Formula	Symmetry	Theory	Unscreened plasma energy of free electrons [eV]	Least unscreened plasma energy over polarisations [eV]	Lowest plasmon [eV]	Plasmonic quality −ε1/ε2 at 633 nm	Sunlight absorbed by an opaque piece [%]	Daylight through a 10 nm film [%]
Sr₃In₂Al₂	C2/m, monoclinic	DFT (r2SCAN)	2.81	1.42	10.47	0.12	46	31
PdPb₂	I4/mcm, tetragonal	DFT (r2SCAN)	5.84	5.58	11.76	0.65	29	20